Simulation summary

When RuAl(110) (CsCl structure type) with a single Ta atom adsorbed per surface supercell (101 Å² surface supercell) is calculated with r2SCAN, the mean Al–Ta bond distance across the interface between added atoms and substrate is 2.82 angstrom and the mean Ru–Ta bond distance across the interface between added atoms and substrate is 2.28 angstrom. When a thin melt-quenched Ta film on CsCl-structured RhAl(110) (film areal density 26×10¹⁴ cm⁻², averaged over 2 structural models, A = 100 Å²) is calculated with r2SCAN (remark: a learned potential made the layer; the samples are probably one ordered structure), the mean Al–Ta bond distance across the interface between added atoms and substrate is 2.94 angstrom and the mean Rh–Ta bond distance across the interface between added atoms and substrate is 2.81 angstrom.